Calculated properties

## the reaction HCOOH* → HCOO* + H* on Ru(10-15) precovered with 1.8 PhEt per nm², 1.69 nm² cell, PhEt: ethylbenzene
r2SCAN+rVV10//rev-vdW-DF2 results
remark: the same calculation in rev-vdW-DF2 missed its lab check on clean surfaces' barriers; any barrier to entering the layer is left out
energy of the transition state relative to the gas-phase reactant: -0.90 eV